## B3 zinc oxide, Li(i), in the growth that favours it most
r2SCAN with HSE06 band edges results
formation energy in the +1 charge state with the Fermi level at the valence band maximum: -1.66 eV
formation energy in the 0 charge state with the Fermi level at the valence band maximum: 0.71 eV

## tetragonal YbOs2Si2 (I4/mmm)
r²SCAN results
volume per atom: 17 Å³ per atom

## Ba2FeO3F (P4/nmm), (001) surface, ending in F over Ba, from the bulk band edges
r2SCAN+U results
EA: 1.0 eV

## BeZnSi2As4 (I-4), P on Si's site, site 2d at 0 0.5 0.75, in the growth that favours it most
r2SCAN with HSE06 band edges results
defect formation energy at mid-gap: 1.09 eV

## AlB2-type vanadium diboride (P6/mmm), (10-11) surface plane, B termination above V
r²SCAN results
direction-averaged surface stress (tensile positive): 4.8 N/m

## Mg2CdSeS2 (Cmc21), Mg vacancy, in the growth that favours it most
r2SCAN+rVV10 with HSE06 band edges results
remark: further charges may be stable
formation energy in the -2 charge state with the Fermi level at the valence band maximum: 5.58 eV

## monoclinic Ta5NbC6 (C2/m)
r²SCAN results
Fermi-level DOS including spin-orbit effects: 0.28 per eV per atom
cohesion energy calculated with SO coupling: 8.14 eV/atom

## kesterite Ag2ZnGeS4 (I-4), Sb(Ge)
r2SCAN with HSE06 band edges results
emission FWHM at 300 K for hole capture in charge state 0: 0.37 eV

## rhombohedral BeB12C2 (R-3m), (0001) surface plane, 3 B termination above C, from the bulk band edges
r²SCAN results
EA: 5.0 eV

## tetragonal NaGdO2 (I41/amd), (001) surface plane, O termination above NaGd
r²SCAN results
m_loc of the uppermost Gd sites: 6.82 μ_B

## Ba3ThSe5S2 (Imm2), Cl on S's site
HSE06 results
(-1/+1) level relative to the valence band maximum: 0.99 eV
(-1/+1) level's depth below the conduction band minimum: 1.49 eV

## tetragonal CaCu2Si2 (I4/mmm), (001) surface plane, a half-occupied layer of Ca termination above Si
r²SCAN results
work function φ: 2.8 eV

## rhombohedral ZnInAsTe (R3m), V(As)
DD-RSH-CAM results
remark: further charges may be stable
(+1/+3) level relative to the valence band maximum: 0.16 eV
(+1/+3) level's depth below the conduction band minimum: 1.05 eV
(0/+1) level relative to the valence band maximum: 0.79 eV
(0/+1) level's depth below the conduction band minimum: 0.42 eV
(-1/0) level relative to the valence band maximum: 0.79 eV
(-1/0) level's depth below the conduction band minimum: 0.42 eV

## monoclinic LaMg11Ag (C2/m), (010) surface plane, 2 Mg termination above 2 Mg and LaMgAg
r²SCAN results
work function φ: 3.7 eV

## wurtzite gallium nitride (P63mc), N(i)-As(N) complex
HSE06 results
pairing energy (positive = bound) for (As(N)–N(i))[+1] formed from As(N)[0] + N(i)[+1]: -0.33 eV
pairing energy (positive = bound) for (As(N)–N(i))[0] formed from As(N)[0] + N(i)[0]: -0.26 eV

## orthorhombic Ba2GaSbS5 (Pnma), (010) surface plane, Ba termination above S
r2SCAN+rVV10 results
surface energy γ: 0.5 J/m2